Simulation summary

1. orthorhombic CrVZr2As2 (Immm): DFT (r2SCAN) volume per atom 16.9 Å³/atom